Calculated properties

formula, symmetry, system, method, result
ZnBaGe, "P6_3/mmc, no. 194", +2.4% biaxial strain in the (0001) plane, MACE-MPA-0 (machine-learned potential), lowest optical phonon at the zone centre (negative if imaginary) 60.98 cm⁻¹
RbReCl6, R-3, -1% biaxial strain in the (10-10) plane, SevenNet-0 (machine-learned potential), lowest optical phonon at the zone centre (negative if imaginary) 27.10 cm⁻¹
Ga3BP4, "R3m, no. 160", -, PET-OMat-S (machine-learned potential), lowest optical phonon at the zone centre (negative if imaginary) 67.82 cm⁻¹; mean lattice thermal conductivity at 300 K 19.17 W/(m K); lattice thermal conductivity across the c axis at 300 K 19.35 W/(m K); lattice thermal conductivity along the c axis at 300 K 18.83 W/(m K); mean lattice thermal conductivity at 300 K with a single isotope of each element 19.87 W/(m K)
HgZnSn2Sb4, I-4, -, r²SCAN, lowest optical phonon at the zone centre (negative if imaginary) 33.26 cm⁻¹
NbW2, C2/m, -, HSE, lowest optical phonon at the zone centre (negative if imaginary) 158.7 cm⁻¹
GeIBr2, "C2/m, no. 12", at 4 GPa, rVV10, lowest optical phonon at the zone centre (negative if imaginary) 32.39 cm⁻¹
Al3NiLa, "I-4m2, no. 119", on the lattice of LaNiGa3, r²SCAN, lowest optical phonon at the zone centre (negative if imaginary) 51.86 cm⁻¹
hexagonal zirconium monoxide, -, +1.6% uniaxial strain along [1-100], HSE12, lowest optical phonon at the zone centre (negative if imaginary) 197.4 cm⁻¹